Simulation summary

1. Rb$_{2}$HfBr$_{4}$I$_{2}$ in No. 12, +1.2% uniaxial strain along [010]: r2SCAN meta-GGA longest distance from I to its first shell of neighbours 2.870 Å, mean transverse strain -0.293 %
2. CaClI in No. 12, at 0.5 GPa: HSE06+D3 longest distance from I to its first shell of neighbours 3.135 Å, change in volume -4.220 %
3. Hg$_{2}$AsI$_{2}$ in No. 2, at 2 GPa: r2SCAN+D3(BJ) longest distance from I to its first shell of neighbours 2.759 Å, change in volume -8.820 %
4. Pt$_{2}$IBr$_{3}$ in No. 1, -3% biaxial strain in the (001) plane: r2SCAN meta-GGA longest distance from I to its first shell of neighbours 2.617 Å, strain normal to the (001) plane 3.700 %